Simulation summary

| Compound | Space group | Theory | P-type doping limit above the valence-band top [eV] | N-type doping limit below the conduction-band bottom [eV] |
|---|---|---|---|---|
| wurtzite-stannite Cu₂CdSiS₄ | - | the study of doping limits (r2SCAN, against HSE06's band edges) | 0.13 | 0.96 |
| Cu2MgSnTe4 | I-42m | the study of doping limits (r2SCAN+rVV10, against HSE06's band edges) | -0.02 | 0.50 |